| Crystal | System | Theory | Remark | Core-level Mo 3d5/2 binding energy (from the Fermi level, calibrated to one measured line) [eV] | Core-level Mo 3d5/2 binding-energy shift (relative to the substrate's own line) [eV] | Initial-state part of the Mo 3d5/2 shift (relative to the substrate's own line) [eV] | Final-state (screening) part of the Mo 3d5/2 shift (relative to the substrate's own line) [eV] |
|---|---|---|---|---|---|---|---|
| pristine molybdenum (110) substrate | surface Mo atom (bonded to 10 Mo, and to Cl of the adsorbate; 0.1 Å above the adsorbate-free surface's top heavy atom; one of 2 alike) beside intact adsorbed SiMeCl3, surface concentration Γ = 0.89 nm⁻² | r2SCAN ΔSCF on r2SCAN+rVV10 geometries | its lab check passed, but had no case like this; at best metastable, as a reacted form is lower | 227.74 | -0.16 | -0.01 | -0.15 |